## stannite Cu2SiTe4Zn (001) surface [I-42m]
r²SCAN+rVV10 results
remark: may be polar
surface energy: 1.07 J/m²

## Dy2GePd [P21/m]
r²SCAN results
remark: 4f levels left out
calculated band gap: 0.00 eV

## Ruddlesden-Popper Cr2O7Sr3
HSE results
calculated band gap: 0.00 eV

## Ba2SeO5 [Pnma]
diffusion Monte Carlo on cohesion (with LDA's fixed nodes, against r²SCAN) results
correction by diffusion Monte Carlo to the cohesive energy: -0.11 eV per atom

## V-phase Ni4Si7Ti4 (411) surface, no spin
r²SCAN results
surface energy: 2.12 J/m²

## Ba3O7Ru2 [I4/mmm]
r²SCAN+DMFT at 600 K, paramagnetic results
instantaneous local moment by DMFT: 1.812 μB
lasting local moment by DMFT: 1.16 μB
paramagnet's gap by DMFT: 0.0 eV

## BaMg2O3 [P-3m1]
r²SCAN results
volume: 12.7 Å³ per atom

## Bi2FeO6 [C2/c]
r²SCAN results
formation energy: -1.14 eV per atom